Simulation summary

Within r2SCAN+rVV10, the cubic KCl (110)/orthorhombic GeSe (001) interface is found to have a work of interfacial separation of 0.179 J/m^2, a d_min (film–substrate) of 2.85 angstrom and an interface dipole (ID) of -0.738 eV.

a film of orthorhombic ZnSiN2 (010) on zinc-blende BN (100) was studied in r2SCAN+rVV10 with HSE06 band edges, where its hole barrier from the film into the substrate equals -0.548 eV and its electron barrier from the substrate into the film equals -1.46 eV.